Within DFT (r2SCAN), tetragonal TaNi$_3$ [P4/mmm, tetragonal] is found to have a formation energy of -0.32 eV per atom.